Calculated properties

decomposition of surface-bound PFO to surface-bound PO and fluorine adatom on Co(0001) by harmonic transition-state theory on optB88-vdW//rev-vdW-DF2 (remark: the same calculation in rev-vdW-DF2 missed its lab check on barriers) -> log10(kf/s⁻¹) at 200 °C 5.9, log10(kf/s⁻¹) at 300 °C 7.3, log10(kf/s⁻¹) at 400 °C 8.2, lg(k_rev/s⁻¹) at 300 °C, site-normalised, unit coverages 6.1
aqueous cleavage of the Si-O bond of SiF-O at a corner of the cube Si8O12, whose other corners bear H (a cluster model of SiO2) by water, 3 additional explicit water molecules, pure water, associative mechanism by r2SCAN-D4/SMD//B3LYP-D4 (remark: this method missed its lab check) -> G_rel of the reactant complex (RC) at 25 °C, with the infinitely separated reactants set to zero 20.3 kJ mol⁻¹, ΔG of the adduct intermediate with respect to the separate reactants at 25 °C 47.1 kJ mol⁻¹, G_rel of the second TS (Si–O bond rupture with 2 H transfers, 25 °C, isolated reactants = 0) 58.6 kJ mol⁻¹, Gibbs free energy change from the separated reactants to the product complex at 25 °C 7.3 kJ mol⁻¹
Si(111)-2×2 with adatoms plus rest atoms, clean, surface Si atom (bonded to H and 3 Si; 1.1 Å below the adsorbate-free surface's top heavy atom) beside reacted EtSH (split into C2H5S (on Si) and H (on Si)), coverage 0.65 × 10¹⁴ cm⁻² by HSE06 ΔSCF on r2SCAN+rVV10 geometries (remark: its lab check passed, but had no case like this; the real surface's full reconstruction is left out; other products may be lower) -> EB(Si 2p3/2) (adsorbate-free surface E_vac = 0, calibrated to one experimental line) 104.33 eV, Si 2p3/2 chemical shift referenced to the substrate's own Si 2p3/2 line 0.22 eV
InAlP2 in P-4m2, Ni on In's site by DFT-r2SCAN (remark: this charge state isn't settled) -> shortest Ni–P separation, defect charge +1 2.26 Å, Ni displacement from the ideal lattice site, charge state +1 0.02 Å, shortest Ni–P separation, defect charge 0 2.29 Å, Ni displacement from the ideal lattice site, charge state 0 0.01 Å
Ru(0001) surface with a monolayer of hydrogen adsorbed at fcc hollow sites, N atom (in C12H31MoN4, which has no bond to the surface; bonded to H, 2 C and Mo) of reacted Mo(NtBu)2(NMe2)2 (turned into C12H31MoN4 (with H from the slab, with no bond to the surface)), coverage 0.63 × 10¹⁴ cm⁻² by r2SCAN ΔSCF on r2SCAN+rVV10 geometries (remark: not checked against measurements; other products may be lower) -> initial-state part of the N 1s shift (relative to N bonded to 2 C and Mo in gaseous Mo(NtBu)2(NMe2)2, after adding the adsorbate-free surface's work function) 3.83 eV
reaction SiH3N(CH3)2* → N(CH3)2* + SiH3* on Co/Si-terminated CoSi(100) precovered with 3.4 N(CH3)2 per nm², surface cell area 1.17 nm² by RPBE//rev-vdW-DF2 (remark: the layer rearranges into a higher form than its reference, and a lower one may exist; it may split as it lands; the barrier may be too high, as the path starts above the reactants' lowest state; the reactant is unbound in this method, so this means little) -> barrier height from the adsorbed reactant to the transition state 1.60 eV
Si0.5Ge0.5(100), with OH on each dimer's Si and H on its Ge, on alternate sides of the row, C atom (in C2H6In; bonded to 3 H and In; one of 2 alike) of the adsorbed product of the step O-H* + InMe3 → O-InMe2* + CH4, coverage 0.82 per nm² by HSE06 ΔSCF on r2SCAN+rVV10 geometries (remark: not checked against measurements; one random arrangement of the alloy; the product may have lower forms) -> EB(C 1s) − EB(C 1s, C bonded to 3 H and In in gas-phase InMe3) -0.81 eV
cubic Ni in Fm-3m, A-step kink (close-packed edge, square microfacet) on (111) terraces, Ni atom with coordination number 7 (cutoff 2.94 Å) on the unreconstructed (9 7 13) vicinal surface, kink spacing 6.1 Å, terrace width 8.2 Å by DFT-PBEsol -> outward displacement from the bulk position normal to the vicinal surface -0.12 Å, mean bond strain with respect to the bulk crystal -2.1 %, mean energy of the filled d states (EF set to zero) -1.70 eV, local magnetic moment 0.74 Bohr magnetons
orthorhombic ZrSi in Cmcm, (C(i) + Va(Zr)) complex by LAK + defect scattering theory (remark: not checked against measurements) -> orientationally averaged specific residual resistivity (dilute limit) 85.5 μΩ cm per at.%
[V(NH3)(H2O)5]³⁺(aq) ⇌ [V(NH3)(OH)(H2O)4]²⁺(aq) + H⁺(aq) by ωB97M-V/SMD//B3LYP-D4 with 12 explicit outer waters (remark: this method missed its lab check; the method's mean absolute error on like measurements is 1.6 log units) -> acidity constant pK_a at 25 °C 0.1, standard Gibbs energy of reaction (ΔrG°) at 25 °C 0.5 kJ mol⁻¹
gaseous Si(SiMe3)Cl2, name: dichloro(trimethylsilyl)silicon by G0W0@ωB97X-D3(BJ)//ωB97X-D3(BJ) (remark: not checked against measurements) -> ionisation energy of occupied level 7, counted from the highest, degenerate levels grouped 12.0 eV, ionisation energy of occupied level 8, counted from the highest, degenerate levels grouped 12.4 eV, ionisation energy of occupied level 9, counted from the highest, degenerate levels grouped 12.8 eV, ionisation energy of occupied level 10, counted from the highest, degenerate levels grouped 13.8 eV, ionisation energy of occupied level 11, counted from the highest, degenerate levels grouped 13.9 eV, ionisation energy of occupied level 12, counted from the highest, degenerate levels grouped 14.3 eV
V_O defect in the interface region of Si4O5N2 on Si(001), 4.7 Å into the amorphous Si4O5N2 from interface 1, total charge 0, reaction: among the atoms of Si-Si + HF, a step that breaks F-H and forms Si-H and Si-F by HISS (remark: one path at one site in one model; a more direct path may be much lower; the products have a lower arrangement; not checked against measurements) -> reverse barrier 4.53 eV
aqueous-phase Ge-O bond scission by HF in the SiGe oxide model cluster Ge(OH)3-OSiH3, no further explicit waters, etchant at 1 mol/L, associative path by DLPNO-CCSD(T)/CBS//B3LYP-D4 plus ωB97M-V/SMD solvation (remark: this method missed its lab check; the change with temperature is unreliable) -> log10 of the reaction rate per bond in 1/s from the Eyring equation at 80 °C with 1 M etchant -1.4
initially unpassivated 4H-SiC(11-20) with 3.7 nm⁻² adsorbed O, 1.07 nm² surface cell by r2SCAN+rVV10 (remark: a lower structure may exist; a rebuilt layer, which a real surface needn't reach; this method missed its lab check on level shifts) -> E_VBM − E_vac for the upper half of the slab -5.73 eV, E_LUMO − E_vac for the upper half of the slab -4.11 eV
o-Hf0.5Zr0.5O2(100)/a-SiO2 heterostructure, O atom (bonded to 3 Si at 1.80 to 1.86 Å; 4.7 Å from the defect's centre; 4.7 Å into the amorphous SiO2 from the other interface) at an O vacancy (charge +2; 4.6 Å into the amorphous SiO2 from the interface) in a stack by PBEsol ΔSCF on HSE06 geometries (remark: atoms' shifts narrowly missed their lab check; one small model of the interface; the alloy is an ordered stand-in; atoms move off their sites; includes this model's interface dipole; not converged with the cell's size) -> ΔEB(O 1s) relative to the mean defect-free o-Hf0.5Zr0.5O2 line 4.24 eV, initial-state effect on the O 1s core-level shift relative to the mean O 1s line of defect-free orthorhombic Hf0.5Zr0.5O2 3.14 eV
gas-phase dissociation Fe(CO)4(PMe3)⁺ → Fe(CO)4⁺ + PMe3 by ωB97M-V//ωB97X-D3(BJ) (remark: not checked against measurements; far from the other functionals; the double hybrid and the other functionals disagree; a ground state's spin is unsure) -> dissociation energy at 0 K 2.33 eV